Calculated properties

[DFT-HSE06] trivalent silicon center (nearest neighbors: two Si, one O) near the interface in HfO2/Si(001) with an interfacial layer of nitrided SiO2, 0.4 Å from the bottom SiO2/Si(001) interface (interface 4), on the Si side (remark: one site in one model; shallow levels aren't counted): ground-state charge state in the p-type limit (E_F at the Si VBM) = 1 e, equilibrium charge state at E_F = E_C in Si = -1 e
[harmonic transition-state theory on RPBE//rev-vdW-DF2] the reaction CH3C(CH3)NC* → CH3C(CH2)NC* + H* on Ni/Si-terminated NiSi(111): log10 k_f(200 °C) in s⁻¹ = -3.2, log10 k_f(300 °C) in s⁻¹ = -0.5, log10 k_f(400 °C) in s⁻¹ = 1.4
[HSE06-D3(BJ) on r²SCAN+rVV10 geometries] antiparallel bilayer of GaS in AbbA CbbC stacking, anion positions in capital letters, lowest atomic plane first (remark: not checked against measurements; sensitive to the layer spacing, which this method didn't relax): energy relative to AbbA BaaB stacking = 0.15 meV per unit cell
[DFT-HSE06] AlN, magnesium-on-aluminum substitution complexed with hydrogen in an interstitial position, ground-state configuration in each charge state (remark: the pair may not be bound; not checked against measurements): ε(0/-2) − E_VBM at ΔV/V = -1.5% (hydrostatic) = 4.016 eV, ε(0/-2) − E_VBM at ΔV/V = +1.5% (hydrostatic) = 3.965 eV, ε(0/-2) − E_VBM at -2% biaxial (001) strain = 4.196 eV, ε(0/-2) − E_VBM at +2% biaxial (001) strain = 3.765 eV, (0/-2) charge transition level above the VBM at -1% strain under uniaxial stress along [100], most favorable defect orientation = 4.038 eV, (0/-2) charge transition level above the VBM at +1% strain under uniaxial stress along [100], most favorable defect orientation = 3.958 eV
[DFT-PBEsol] Ti-doped (11-24)[1-100] symmetric tilt GB in hcp Ru, area per solute atom of 0.65 nm² (remark: the same calculation in r2SCAN missed its lab check): min E_seg vs. substitutional solute in bulk Ru (E_seg < 0: segregation favored) = -0.42 eV
[r²SCAN+rVV10] a single W adatom on W(110) with Ni in a quarter of its top layer (remark: this method missed its lab check on metal adatoms; the added element's arrangement is assumed): adsorption energy referenced to the isolated gas-phase atom (negative if bound) = -7.152 eV
[r²SCAN+rVV10] acetone adsorbed on bare CoSi2(111), ending in a Si-Co-Si trilayer, coverage 0.91 per nm², intact (remark: a bond of the surface opens): substrate deformation energy E_def,sub = 1.22 eV, molecular deformation energy on adsorption = 2.75 eV, interaction energy of adsorbate and substrate frozen in their adsorbed geometries = -5.22 eV, nonlocal dispersion contribution to the adsorption energy = -0.27 eV
[transition-state theory on HSE06-D3(BJ)//r²SCAN+rVV10 with a ωB97M-V cluster correction] Si(001)-(2×1) with SB steps having rebonded edges and H passivation away from the reaction site, reaction AsH3(g) → AsH2* + H* (dissociative adsorption) at the two atoms of the upper terrace's last dimer (bare Si and bare Si), in-plane supercell area 4.73 nm² (remark: r2SCAN+rVV10 missed its lab check on barriers): log10(k/s⁻¹) from the adsorbed state at 800 °C = 9.8, log10(k/s⁻¹) from the adsorbed state at 1000 °C = 10.3